Computed values

| crystal | space group | system | theory | result |
|---|---|---|---|---|
| In4P3As | P-43m | - | PBEsol | lowest zone-center optical phonon frequency (negative if imaginary) 57.14 cm⁻¹; average lattice thermal conductivity at 300 K 38.80 W/m·K; directionally averaged lattice thermal conductivity at 300 K without isotope scattering 38.98 W/m·K |
| Li2AgAuTiS4 | I222 | - | r²SCAN+D3(BJ) | ε_∞ (isotropic average) 5.917; static refractive index n(0) averaged over directions 2.433 |
| BaAg3Si | I4mm | - | PBEsol | electronic density of states near the Fermi level (within about 0.2 eV) 0.382 states/eV per atom; G_Hill 21.05 GPa; VRH Young's modulus 57.26 GPa; stiffness matrix element C11 124.6 GPa; stiffness matrix element C12 24.24 GPa; stiffness matrix element C13 55.89 GPa |
| paramontroseite VO2 | Pnma | +2.4% biaxial strain in the (010) plane, other dimensions held | optB86b-vdW+SOC | magnetic moment per atom 0.33 Bohr magnetons per atom |
| Fe3NiB2 | Fmm2 | - | PBEsol | formation energy -0.34 eV per atom |
| MnNi5 | Cmmm | - | HSE06 | magnetic moment per atom 1.33 Bohr magnetons per atom |
| MgHg2ZnTe4 | P3m1 | - | PET-OMat-S+D3(BJ) (machine-learned potential) | stiffness matrix element C44 11.09 GPa; Hill-averaged Poisson ratio 0.357; longitudinal wave velocity of the polycrystalline aggregate 3.003 km/s; transverse acoustic velocity v_T in polycrystalline form 1.414 km/s; elastic Debye temperature θ_D 147.9 K |
| MgZr2Pd3 | P4/mmm | - | PET-OMat-S (machine-learned potential) | stiffness matrix element C11 78.67 GPa; stiffness matrix element C12 105.8 GPa; stiffness matrix element C13 97.77 GPa; stiffness matrix element C33 126.8 GPa; stiffness matrix element C44 41.06 GPa |
| Zr3TaCN3 | Amm2 | - | r²SCAN+SOC | formation energy -1.55 eV per atom |
| Si6GeCSn4 | C2 | -1.2% biaxial strain in the (001) plane | HISS | energy difference ΔE with respect to the unstrained lattice 3.282 meV per atom; mean biaxial stress (tension positive) -1.985 GPa |
| Hg4SSe2Te | P3m1 | - | PET-OMat-S (machine-learned potential) | formation energy -0.15 eV per atom |
| TiPtO4 | I41md | - | DD-RSH-CAM | calculated min. direct gap 3.022 eV |